Computed values

MoCrMg2O8 (Amm2) by r2SCAN (remark: doubtful: it includes the strain energy of another functional's geometry) => mixing enthalpy with respect to Cmcm MgCrO4 and Cmcm MgMoO4 4.344 meV per atom